DFT results

Calculations on BaSrMgP<sub>2</sub> (space group Cmc2<sub>1</sub>, #36) (temperature: 900, bands: hse06, carriers: electrons, doping: 19) with strained cells' levels (r2SCAN, without spin-orbit coupling) yield a conduction-band deformation potential of 3.3 eV. Calculations on Cu2BeGeSe4 (space group I-4) (temperature: 600, bands: hse06, carriers: electrons, doping: 19) with strained cells' levels (r2SCAN, without spin-orbit coupling) yield a conduction-band deformation potential of 4.5 eV. With strained cells' levels (r2SCAN, without spin-orbit coupling), we obtain for HfH2S (space group P-3m1) (temperature: 600, bands: hse06, carriers: electrons, doping: 19) a conduction-band deformation potential of 2.1 eV. Calculations on Ca<sub>4</sub>PBr<sub>5</sub> (space group C2/m, #12) with strained cells' levels (r2SCAN, without spin-orbit coupling) yield a conduction-band deformation potential of 2.3 eV. With strained cells' levels (r2SCAN, without spin-orbit coupling), we obtain for AgGa2AsSe2 (space group I-4m2) a conduction-band deformation potential of 5.8 eV. Calculations on ordered CuAlSe<sub>0.5</sub>S<sub>1.5</sub> (space group C2, #5) with strained cells' levels (r2SCAN, without spin-orbit coupling) yield a conduction-band deformation potential of 4.3 eV. Calculations on CaWO<sub>4</sub> (space group I4<sub>1</sub>/a, #88) with strained cells' levels (r2SCAN, without spin-orbit coupling) yield a conduction-band deformation potential of 1.2 eV. Calculations on Sc<sub>2</sub>O<sub>2</sub>S (space group P6<sub>3</sub>/mmc, #194) with strained cells' levels (r2SCAN, without spin-orbit coupling) yield a conduction-band deformation potential of 0.9 eV.